First-principles data

We ran DFT-r2SCAN on AgAlS$_2$ (space group P3m1) (strained +3.38% in shear between [0001] and [11-20]) and found that its energy difference ΔE with respect to the unstrained lattice is 1.420 meV/atom and its shear stress component is 0.739 GPa. When Ra2SrCaBr8 (space group C2/m) (+3% uniaxial strain along [010], other dimensions held) is calculated with DFT-r2SCAN (remark: without LO-TO splitting), the maximum zone-center phonon frequency (no LO-TO splitting) is 151 1/cm. When Zn$_3$AsCl$_2$I (space group Pm) is calculated with DFT-HSE06, the computed E$_g$ is 2.26 eV. We ran DFT-HSE06 on La$_2$Se$_3$ (space group Fddd) and found that its computed E$_g$ is 2.60 eV. Experimentally, La2Se3 (I-43d) has a band gap of 2.3 eV. We ran LDA (VWN) on MgZnTe$_2$ (space group P-31m) and found that its DOS within ~0.4 eV of E$_F$ is 0.284 states/eV per atom. When MoNb$_2$N$_3$ (space group P6$_3$/mmc) is calculated with DFT-PBEsol, the elastic tensor component C$_{33}$ is 644.8 GPa, the elastic tensor component C$_{44}$ is 154.8 GPa, the ν$_{VRH}$ is 0.276, the longitudinal wave speed c$_L$ in a polycrystal is 8.250 km/s, the shear sound speed (polycrystalline) is 4.586 km/s and the elastic-constant Debye temperature T$_D$ is 700.3 K. When AgCuCo$_2$O$_4$ (space group P-6m2) is calculated with AM05+SOC, the computed minimum vertical band gap is 0.464 eV. We ran DFT-r2SCAN on Ga$_3$AlSbAs$_3$ (space group Pmm2) (remark: without LO-TO splitting) and found that its maximum zone-center phonon frequency (no LO-TO splitting) is 368 1/cm.